zinc-blende GaAs [F-43m], Mg on Ga's site next to Si on Ga's site, charge 0, Cs symmetry
functional: RPBE at r2SCAN's lattice
Si–As separation averaged over 4 neighbours of the defect's silicon atom (64-site supercell, single-k-point sampling): 2.385 Å
Mg–As separation averaged over 4 neighbours of the defect's magnesium atom (64-site supercell, single-k-point sampling): 2.521 Å

CuAu-I ordered As₂GaIn [No. 115], Si–vacancy complex (SiGa–VIn), In/Ga alternating (001) planes (ordered model, real alloy largely random), q = 0, C1 point symmetry
functional: HSE06 at r2SCAN's lattice
Si–As separation averaged over 4 neighbours of the defect's silicon atom (64-site supercell, single-k-point sampling): 2.417 Å